{"compound": "Nb2Ti3W3N8", "space_group": "P3m1", "method": "PET-OMAD-S (machine-learned potential)", "volume [Å^3/atom]": 10}
{"compound": "Ru2CoNiSi8", "space_group": "P2/m", "system": "P = 1.5 GPa", "method": "PET-OMat-S (machine-learned potential)", "volume [Å^3/atom]": 14}